Calculated properties

Ta₄NiCo (space group I422), +1.5% uniaxial strain along [001], other dimensions held by DFT-HSE06 => computed band gap 0.00 eV